Task: estimate the r2SCAN+rVV10 result for Rh3Ti3Si2P (P-6) (remark: the magnetic order is undecided).
Answer: net spin moment 0.06 μB per atom

Task: estimate the AMSET (on r2SCAN's bands) result for LiGaO2 (lithium gallium oxide) (P41212) (wavelength: 193, thickness: 1200, diameter: 40, bias: 3, gap: G0W0, bands: semilocal).
Answer: electron mobility in the photodiode 153.6 cm2/V·s and μ_h (photodiode) 8.6 cm2/V·s

Q: What does r2SCAN give for Y6BaSi3B6O24F2 (P3m1)?
A: The crystal density is 4.48 g/cm3, the energy above the convex hull of competing phases is -2 meV/atom and the cohesive energy per atom is 6.88 eV per atom.

Task: estimate the r2SCAN result for ordered IrGa0.5Al0.5 (Fm-3m).
Answer: atomic volume 13.6 Å^3/atom

Task: estimate the HSE06 result for Al2TiO5 (aluminium titanate) (P-1).
Answer: calculated smallest valence-to-conduction band separation at the same k-point 5.39 eV, crystal density 4.07 g/cm3 and energy above the convex hull of competing phases 22 meV/atom
In experiments on Al2TiO5 (Cmcm), the density is 3.68 g/cm³ (theoretical full density).

Q: What does Boltzmann equation in PET-MAD, on a structure that the potential relaxed and DFT didn't give for GaCs6Sb5 (Pmmn) (temperature: 300)?
A: The fractional contribution of the wave-like channel to κ_ph at room temperature from the BTE using a machine-learning potential (MLP) is 15.03 %, the four-phonon scattering rate normalized to the total rate for heat-carrying phonons at room temperature (BTE with MLP force constants) is 11.4 %, the Λ at κ_cum/κ_L = 0.5 (MLP-based phonon BTE, 300 K) is 13.4 nm, the κ_lat (a axis, 300 K, MLIP-BTE) is 0.69 W/(m K), the lattice thermal conductivity along the b axis at room temperature from the Boltzmann transport equation with a machine-learning potential is 0.22 W/(m K) and the κ_ph ∥ c (300 K, BTE, ML potential) is 0.23 W/(m K).

Task: estimate the r2SCAN result for SnHgSr2 (Fm-3m) (temperature: 300).
Answer: r2SCAN-BTE phonon thermal conductivity at room temperature, maximised over all directions 0.85 W/(m K), isotopically pure average lattice thermal conductivity at room temperature (r2SCAN, BTE) 0.85 W/(m K), τ_4ph⁻¹/τ_tot⁻¹ for heat-carrying modes (r2SCAN-BTE, T = 300 K) 15.0 %, mean free path above which phonons carry half of the heat at room temperature (Boltzmann transport, r²SCAN) 6.2 nm, κ_L along a at room temperature (BTE, r2SCAN) 0.85 W/(m K) and lattice thermal conductivity along the b axis at room temperature (BTE, r2SCAN) 0.85 W/(m K)

Task: estimate the r2SCAN result for the (100) surface of Ti2AgGdO6 (Pmc21).
Answer: ionization potential 5.77 eV

Q: What does r2SCAN+rVV10 give for InCsSb4 (C2) (temperature: 300)?
A: The r2SCAN BTE lattice thermal conductivity along c at room temperature is 0.44 W/(m K).

Task: estimate the r2SCAN result for Ba4P2O (Cmce).
Answer: formation enthalpy -1.69 eV per atom

Q: What does r2SCAN give for the (102) surface of MgAs4 (P41212) (remark: may be polar)?
A: The specific surface energy is 0.70 J/m^2.

Q: What does an optimally tuned hybrid (PBE-based, with a spin-orbit correction) give for BiS2 (bismuth disulfide) (C2/m)?
A: The calculated difference between the minimum direct gap and the fundamental gap with the optimally tuned hybrid functional is 0.06 eV.